Calculated properties

ZrIn3CN3 (#221); WC (remark: doubtful: it includes the strain energy of another functional's geometry); ΔE_mix vs. Pm-3m In4CN3 and Pm-3m Zr4CN3 55.33 meV/atom